{"formula": "C10H12N2O6SZn", "sg": "C2/c", "xc": "r2SCAN+rVV10", "mean Bader basin volume (N) [Å³]": 13.1, "mean Bader basin volume (H) [Å³]": 4.5, "mean Bader basin volume (Zn) [Å³]": 9.1, "mean Bader basin volume (C) [Å³]": 10.1, "mean Bader basin volume (O) [Å³]": 16.7, "mean Bader basin volume (S) [Å³]": 3.7}
{"formula": "SrCa2LaAg4", "sg": "R-3m", "xc": "r2SCAN", "mean Bader basin volume (Sr) [Å³]": 20.4, "mean Bader basin volume (Ca) [Å³]": 15.7, "mean Bader basin volume (La) [Å³]": 24.9, "mean Bader basin volume (Ag) [Å³]": 34.5}
{"formula": "AgHfO(AsO4)", "sg": "C2/c", "xc": "r2SCAN", "mean Bader basin volume (Ag) [Å³]": 19.6, "mean Bader basin volume (Hf) [Å³]": 10.0, "mean Bader basin volume (As) [Å³]": 7.6, "mean Bader basin volume (O) [Å³]": 14.7}
{"formula": "AlB2-type zirconium diboride", "xc": "r2SCAN", "mean Bader basin volume (Zr) [Å³]": 11.9, "mean Bader basin volume (B) [Å³]": 9.5}
{"formula": "francium rubidium vanadium fluoride (Fr₂RbVF₆)", "sg": "R3̄m", "xc": "r2SCAN+U", "mean Bader basin volume (Fr) [Å³]": 38.6, "mean Bader basin volume (Rb) [Å³]": 23.6, "mean Bader basin volume (V) [Å³]": 7.7, "mean Bader basin volume (F) [Å³]": 15.6}
{"formula": "Ti₅Co₂ intermetallic", "sg": "C2/c", "xc": "r2SCAN", "mean Bader basin volume (Ti) [Å³]": 12.5, "mean Bader basin volume (Co) [Å³]": 22.0}
{"formula": "Ca3InAs2N", "sg": "Immm", "xc": "r2SCAN", "mean Bader basin volume (Ca) [Å³]": 13.9, "mean Bader basin volume (In) [Å³]": 17.8, "mean Bader basin volume (As) [Å³]": 40.0, "mean Bader basin volume (N) [Å³]": 14.8}
{"formula": "Ca8Rh2Ag", "sg": "Cm", "xc": "r2SCAN", "mean Bader basin volume (Ca) [Å³]": 19.7, "mean Bader basin volume (Rh) [Å³]": 59.7, "mean Bader basin volume (Ag) [Å³]": 57.0}